Computed values

Task: estimate the transition-state theory on rev-vdW-DF2//r2SCAN+rVV10 result for the reaction Hf(NMe2)4 → C8H23HfN4* + H* (by C-H scission; Hf(NMe2)4 = tetrakis(dimethylamido)hafnium) at a full inhibitor layer of aniline (bound by aniline → C6H6N* + ½ H2; 2.0 per nm²) on bare W(110) (1.48 nm² cell, gas at 10 Pa) (remark: not checked against measurements; with estimated vibrations).
Answer: log10 of the reverse rate constant in s⁻¹ at 250 °C 4.4 and log10 of the reaction probability per surface collision at 250 °C -7.1